Crystal & Space group & Theory & Result & experimental value \\
\hline
Au1 Hg1 I3 & Cc & r2SCAN+rVV10 & formation energy from the elements -0.17 eV atom⁻¹ & - \\
Cl5 Li2 Mn1 & C2/m & r2SCAN+U+rVV10 & formation energy from the elements -1.64 eV atom⁻¹ & - \\
Be1 Co3 P2 & P2$_1$2$_1$2$_1$ & r²SCAN & atomic volume 9.8 Å³/atom & - \\
Cl2 N1 U1 & Immm & the learned potential PET-OMATPES, at its own relaxed structure and not DFT's & volume after relaxation with a machine learning potential 25.05 Å³/atom; MLFF-predicted E$_{form}$ after MLFF relaxation -1.825 eV atom⁻¹; machine-learned force field energy above the hull of competing phases at MLFF-optimised geometries 121 meV atom⁻¹ & - \\
ferroelectric CsH$_2$PO$_4$ & - & r2SCAN+rVV10 & density 3.39 g cm⁻³; energy above the convex hull of competing phases -15 meV atom⁻¹; E$_{coh}$ per atom 4.55 eV atom⁻¹ & CsH2PO4 (monoclinic, P21/m): density = 3.2 g/cm³ \\
Ni1 Sc1 Zn1 & Pnma & GGA-PBE & energy above the convex hull of competing phases 14 meV atom⁻¹ & - \\
LiAuBr4 & C2/c & HSE06+D3 & calculated smallest direct gap 2.04 eV; density 5.62 g cm⁻³; energy above the convex hull of competing phases -34 meV atom⁻¹ & - \\
LiLa2SbN4 & I-4 & HSE06 & calculated smallest direct gap 3.17 eV & - \\
BaP2N4 & Imm2 & HSE06 & calculated smallest direct gap 5.23 eV & - \\
H2 K1 S2 Tl1 & I4/m & r²SCAN & formation energy from the elements -0.60 eV atom⁻¹ & - \\
Y2O2(CN2) & P63/mmc & GGA-PBE & calculated E$_{gap}$ 3.99 eV & - \\
Fe1 K1 O4 Ti1 & Pc & r2SCAN+U & density 2.68 g cm⁻³ & - \\
NaCl-type NpN & - & r²SCAN & formation energy from the elements -1.55 eV atom⁻¹ & formation enthalpy = -305 kJ/mol (298.15 K, assessed value, from vaporisation data near 2000 K, vapour pressure measurements) \\
α-NaFeO2 & R-3m & r2SCAN+U & formation energy from the elements -1.80 eV atom⁻¹ & formation enthalpy = -698 kJ/mol (trigonal, 298 K) \\
Ag1 I2 Tl1 & I4/mcm & r²SCAN & net spin moment 0.00 μ_B/atom & - \\
Ag3 Al1 O4 & P-43n & r²SCAN & atomic volume 12.8 Å³/atom & - \\